Calculated properties

compound, symmetry, method, result
SrCoCl4, I41/a, r2SCAN+U+rVV10, average partial charge on strontium by Bader partitioning 1.65 e; average partial charge on cobalt by Bader partitioning 1.27 e; average partial charge on chlorine by Bader partitioning -0.73 e
KBa₂PaO₅, "Immm, no. 71", r²SCAN, average partial charge on potassium by Bader partitioning 0.87 e; average partial charge on barium by Bader partitioning 1.53 e; average partial charge on protactinium by Bader partitioning 2.87 e; average partial charge on oxygen by Bader partitioning -1.36 e
C7H6N4NiS2, P21/c, r2SCAN+rVV10, average partial charge on nickel by Bader partitioning 1.20 e; average partial charge on carbon by Bader partitioning 0.47 e; average partial charge on nitrogen by Bader partitioning -1.36 e; average partial charge on hydrogen by Bader partitioning 0.09 e; average partial charge on sulfur by Bader partitioning 0.19 e
Ta4ZnC3, P63/mmc, r²SCAN, average partial charge on tantalum by Bader partitioning 1.65 e; average partial charge on zinc by Bader partitioning -0.56 e; average partial charge on carbon by Bader partitioning -2.01 e
FrEuMnSe₃, "Cmcm, no. 63", r2SCAN+rVV10, average partial charge on francium by Bader partitioning 0.81 e; average partial charge on europium by Bader partitioning 1.62 e; average partial charge on manganese by Bader partitioning 1.06 e; average partial charge on selenium by Bader partitioning -1.17 e
Mg₄Zn₂Al, "R3̄m, no. 166", r²SCAN, average partial charge on magnesium by Bader partitioning 1.45 e; average partial charge on zinc by Bader partitioning -2.25 e; average partial charge on aluminum by Bader partitioning -1.30 e
LuCrO₄, "I4₁22, no. 98", r2SCAN+U, average partial charge on lutetium by Bader partitioning 2.28 e; average partial charge on chromium by Bader partitioning 2.11 e; average partial charge on oxygen by Bader partitioning -1.10 e
Gd₂YIrAu₂In₃, "Amm2, no. 38", r²SCAN, average partial charge on gadolinium by Bader partitioning 1.58 e; average partial charge on yttrium by Bader partitioning 1.74 e; average partial charge on iridium by Bader partitioning -1.67 e; average partial charge on gold by Bader partitioning -1.70 e; average partial charge on indium by Bader partitioning 0.06 e
ZrTe₂ (zirconium ditelluride), "C2/m, no. 12", r2SCAN+rVV10, average partial charge on zirconium by Bader partitioning 1.76 e; average partial charge on tellurium by Bader partitioning -0.88 e
Zr₆Pd₇Ga₁₆, "Fm3̄m, no. 225", r²SCAN, average partial charge on zirconium by Bader partitioning 1.35 e; average partial charge on palladium by Bader partitioning -1.02 e; average partial charge on gallium by Bader partitioning -0.06 e
CuGe2As3, Imm2, r²SCAN, average partial charge on copper by Bader partitioning 0.21 e; average partial charge on germanium by Bader partitioning 0.47 e; average partial charge on arsenic by Bader partitioning -0.38 e
Ca₃Rh₂Ge₄, "C2/m, no. 12", r²SCAN, average partial charge on calcium by Bader partitioning 1.38 e; average partial charge on rhodium by Bader partitioning -0.88 e; average partial charge on germanium by Bader partitioning -0.59 e